We ran DFT (PBEsol) on Au1 Pt1 (Cmme) (superlattice, 4/4 stacking) and found that its mean distance from Pt to its 10 nearest neighbours is 2.756 Å.